Computed values

Within HSE, monoclinic ZrSn2F8 (C2/m) (remark: doubtful) is found to have a CBM effective mass of 1.03 m₀.

Within HSE, the (110) surface of Y2PdGa (P4/mmm) (12.4 Å film) (remark: doubtful: it includes the strain energy of another functional's geometry) is found to have an E_surf of 1.11 J/m².